DFT results

[HSE] Nb2CuC in P63/mmc: computed band gap = 0.0 eV
[HSE03] Nb5Pt3 in Cmmm: computed band gap = 0.0 eV